Calculated properties

When Re3B in Cmcm (r2SCAN structure, axes a < c < b) is calculated with DFT (r2SCAN), the ballistic conductance per unit area across the (111) plane is 0.913 ×10¹⁵ S/m².
We ran hybrid DFT (HSE06) on cubic Laves phase Al2La (r2SCAN structure) and found that its ballistic conductance per unit area across the (001) plane is 0.468 ×10¹⁵ S/m², its ballistic conductance per unit area across the (110) plane is 0.461 ×10¹⁵ S/m² and its ballistic conductance per unit area across the (111) plane is 0.469 ×10¹⁵ S/m².
When beta-ZrSi in Cmcm (r2SCAN structure, axes c < a < b) is calculated with hybrid DFT (HSE06), the ballistic conductance per unit area across the (111) plane is 0.305 ×10¹⁵ S/m².
We ran LAK on TiIrSi in Pnma (r2SCAN structure, axes b < a < c) and found that its ballistic conductance per unit area across the (001) plane is 0.440 ×10¹⁵ S/m², its ballistic conductance per unit area across the (100) plane is 0.362 ×10¹⁵ S/m², its ballistic conductance per unit area across the (010) plane is 0.449 ×10¹⁵ S/m², its ballistic conductance per unit area across the (110) plane is 0.406 ×10¹⁵ S/m², its ballistic conductance per unit area across the (101) plane is 0.421 ×10¹⁵ S/m² and its ballistic conductance per unit area across the (011) plane is 0.447 ×10¹⁵ S/m².
When YNi4B in P6/mmm is calculated with r2SCAN + spin-orbit coupling (remark: not checked against measurements), the ballistic conductance per unit area across the (0001) plane is 0.629 ×10¹⁵ S/m², the ballistic conductance per unit area across the (10-10) plane is 0.329 ×10¹⁵ S/m², the ballistic conductance per unit area across the (11-20) plane is 0.333 ×10¹⁵ S/m², the ballistic conductance per unit area across the (10-11) plane is 0.478 ×10¹⁵ S/m² and the mean ballistic G/A, averaged over all planes is 0.471 ×10¹⁵ S/m².
When Li2IrGa in F-43m (r2SCAN structure) is calculated with hybrid DFT (HSE06), the ballistic conductance per unit area across the (001) plane is 0.763 ×10¹⁵ S/m², the ballistic conductance per unit area across the (110) plane is 0.735 ×10¹⁵ S/m² and the ballistic conductance per unit area across the (111) plane is 0.729 ×10¹⁵ S/m².
We ran DFT (r2SCAN) on LiBaGe2 in Pnma (r2SCAN structure, axes b < a < c) and found that its ballistic conductance per unit area across the (111) plane is 0.217 ×10¹⁵ S/m².
When YIrGe in Pnma (r2SCAN structure, axes b < a < c) is calculated with hybrid DFT (HSE06), the ballistic conductance per unit area across the (001) plane is 0.182 ×10¹⁵ S/m², the ballistic conductance per unit area across the (100) plane is 0.165 ×10¹⁵ S/m², the ballistic conductance per unit area across the (010) plane is 0.220 ×10¹⁵ S/m², the ballistic conductance per unit area across the (110) plane is 0.205 ×10¹⁵ S/m², the ballistic conductance per unit area across the (101) plane is 0.178 ×10¹⁵ S/m² and the ballistic conductance per unit area across the (011) plane is 0.226 ×10¹⁵ S/m².
We ran DFT (PBEsol) on TiNiGe in Pnma (r2SCAN structure, axes b < a < c) and found that its ballistic conductance per unit area across the (001) plane is 0.0611 ×10¹⁵ S/m², its ballistic conductance per unit area across the (100) plane is 0.0497 ×10¹⁵ S/m², its ballistic conductance per unit area across the (010) plane is 0.0799 ×10¹⁵ S/m², its ballistic conductance per unit area across the (110) plane is 0.0758 ×10¹⁵ S/m², its ballistic conductance per unit area across the (101) plane is 0.0575 ×10¹⁵ S/m² and its ballistic conductance per unit area across the (011) plane is 0.0777 ×10¹⁵ S/m².
We ran r2SCAN + spin-orbit coupling on YVB4 in Pbam (r2SCAN structure, axes c < a < b) and found that its ballistic conductance per unit area across the (111) plane is 0.191 ×10¹⁵ S/m².
We ran DFT (PBEsol) on LiIrB in Fddd (r2SCAN structure, axes a < b < c) and found that its ballistic conductance per unit area across the (111) plane is 0.139 ×10¹⁵ S/m².
When Ca2Ni3Ge2 in Pmma (r2SCAN structure, axes b < c < a) is calculated with DFT (r2SCAN), the ballistic conductance per unit area across the (111) plane is 0.443 ×10¹⁵ S/m².
We ran DFT (r2SCAN) on shandite Rh3Tl2S2 (r2SCAN structure) and found that its ballistic conductance per unit area across the (0001) plane is 0.397 ×10¹⁵ S/m², its ballistic conductance per unit area across the (10-10) plane is 0.373 ×10¹⁵ S/m², its ballistic conductance per unit area across the (11-20) plane is 0.370 ×10¹⁵ S/m² and its ballistic conductance per unit area across the (10-11) plane is 0.385 ×10¹⁵ S/m².
When MoNiP8 in P-31c (r2SCAN structure) is calculated with DFT (r2SCAN), the ballistic conductance per unit area across the (0001) plane is 0.111 ×10¹⁵ S/m², the ballistic conductance per unit area across the (10-10) plane is 0.0779 ×10¹⁵ S/m², the ballistic conductance per unit area across the (11-20) plane is 0.0799 ×10¹⁵ S/m² and the ballistic conductance per unit area across the (10-11) plane is 0.0895 ×10¹⁵ S/m².
We ran r2SCAN + spin-orbit coupling on NbNiB in Cmcm (r2SCAN structure, axes c < a < b) and found that its ballistic conductance per unit area across the (111) plane is 0.517 ×10¹⁵ S/m².
We ran LAK on YNiAl4 in Cmcm (r2SCAN structure, axes a < c < b) and found that its ballistic conductance per unit area across the (111) plane is 0.525 ×10¹⁵ S/m².
We ran DFT (PBEsol) on Nb5Si3 in I4/mcm (r2SCAN structure) and found that its ballistic conductance per unit area across the (001) plane is 0.435 ×10¹⁵ S/m², its ballistic conductance per unit area across the (100) plane is 0.403 ×10¹⁵ S/m², its ballistic conductance per unit area across the (110) plane is 0.408 ×10¹⁵ S/m², its ballistic conductance per unit area across the (101) plane is 0.415 ×10¹⁵ S/m² and its ballistic conductance per unit area across the (111) plane is 0.416 ×10¹⁵ S/m².
We ran LAK on rhombohedral Ni3C (r2SCAN structure) and found that its ballistic conductance per unit area across the (0001) plane is 0.757 ×10¹⁵ S/m², its ballistic conductance per unit area across the (10-10) plane is 0.632 ×10¹⁵ S/m², its ballistic conductance per unit area across the (11-20) plane is 0.628 ×10¹⁵ S/m² and its ballistic conductance per unit area across the (10-11) plane is 0.664 ×10¹⁵ S/m².
When YNiAl3 in Pnma (r2SCAN structure, axes b < a < c) is calculated with hybrid DFT (HSE06), the ballistic conductance per unit area across the (111) plane is 0.522 ×10¹⁵ S/m².
When ZrPtAl in P-62m (r2SCAN structure) is calculated with hybrid DFT (HSE06), the ballistic conductance per unit area across the (0001) plane is 0.640 ×10¹⁵ S/m², the ballistic conductance per unit area across the (10-10) plane is 0.272 ×10¹⁵ S/m², the ballistic conductance per unit area across the (11-20) plane is 0.264 ×10¹⁵ S/m² and the ballistic conductance per unit area across the (10-11) plane is 0.566 ×10¹⁵ S/m².
We ran r2SCAN + spin-orbit coupling on Pd2PbBi in Cmc2_1 (r2SCAN structure, axes b < a < c) and found that its ballistic conductance per unit area across the (111) plane is 0.341 ×10¹⁵ S/m².
When Y3Ge5 in Fdd2 (r2SCAN structure, axes a < c < b) is calculated with r2SCAN + spin-orbit coupling, the ballistic conductance per unit area across the (001) plane is 0.142 ×10¹⁵ S/m², the ballistic conductance per unit area across the (100) plane is 0.205 ×10¹⁵ S/m², the ballistic conductance per unit area across the (010) plane is 0.317 ×10¹⁵ S/m², the ballistic conductance per unit area across the (110) plane is 0.223 ×10¹⁵ S/m², the ballistic conductance per unit area across the (101) plane is 0.207 ×10¹⁵ S/m² and the ballistic conductance per unit area across the (011) plane is 0.240 ×10¹⁵ S/m².
We ran DFT (PBEsol) on SrRu2Ge2 in I4/mmm (r2SCAN structure) and found that its ballistic conductance per unit area across the (001) plane is 0.233 ×10¹⁵ S/m², its ballistic conductance per unit area across the (100) plane is 0.274 ×10¹⁵ S/m², its ballistic conductance per unit area across the (110) plane is 0.280 ×10¹⁵ S/m², its ballistic conductance per unit area across the (101) plane is 0.284 ×10¹⁵ S/m² and its ballistic conductance per unit area across the (111) plane is 0.284 ×10¹⁵ S/m².
When TiNiAs in Pnma (r2SCAN structure, axes b < a < c) is calculated with r2SCAN + spin-orbit coupling, the ballistic conductance per unit area across the (111) plane is 0.330 ×10¹⁵ S/m².